B2 FeCo
functional: HSEsol
calculated band gap: 0.0 eV
experiment: FeCo (phase not stated): band gap = 0 eV (metallic, no gap)

C8O4Se2 (space group Pnnm), at 0.5 GPa
functional: HSE06+D3
calculated band gap: 2.1 eV

tin zirconium oxide (Sn$_{2}$ZrO$_{4}$) (space group P4$_{2}$/mbc)
functional: r²SCAN
calculated band gap: 2.2 eV

CmO$_{2}$ (space group Fm$\bar{3}$m), under biaxial strain of -0.5% in the (111) plane
functional: PBEsol
remark: doubtful
calculated band gap: 0.0 eV

SnSi$_{2}$O$_{6}$ (space group C222), under biaxial strain of -1.2% in the (001) plane
functional: PBEsol
calculated band gap: 3.2 eV

Gd$_{2}$CN$_{2}$O$_{2}$ (space group P$\bar{3}$m1), under biaxial strain of -0.75% in the (0001) plane
functional: HSE06
calculated band gap: 5.0 eV

calcium gallium oxide (Ca$_{2}$Ga$_{2}$O$_{5}$) (space group Ima2), +2.4% axial strain in the [010] direction
functional: HSEsol
calculated band gap: 3.7 eV

NbMoSe4 (space group R3m), at 4 GPa
functional: rev-vdW-DF2
calculated band gap: 0.0 eV

Ni2AgCu5 (space group C2/m), +2% biaxial strain in the (010) plane
functional: HISS
calculated band gap: 0.0 eV

Y-Co-Ni-Ga compound Y$_{4}$CoNi$_{3}$Ga$_{8}$ (space group Cm)
functional: HSE06
calculated band gap: 0.0 eV

CdCs$_{2}$SbH (space group P2$_{1}$/m), in the Cs$_{2}$CdAsH lattice
functional: HSE12s
calculated band gap: 1.6 eV

Al$_{4}$InN$_{2}$P$_{3}$ (space group R3m), under biaxial strain of +1% in the (0001) plane
functional: PBEsol
calculated band gap: 0.0 eV

sodium silver thallium sulfide (Na$_{2}$AgTl$_{3}$S$_{6}$) (space group C2/m), under biaxial strain of +1.5% in the (001) plane
functional: PBEsol
remark: doubtful: the gap is so narrow that the bands may be crossed or inverted
calculated band gap: 0.1 eV

Mo2AlN (space group P63/mmc), on the lattice of Mo2CrN
functional: mBEEF
calculated band gap: 0.0 eV

zirconium tungsten carbide (Zr$_{2}$WC$_{2}$) (space group P4/mbm)
functional: r2SCAN+SOC
calculated band gap: 0.0 eV

SiCP$_{2}$ (space group P2/m)
functional: HSE06
calculated band gap: 0.0 eV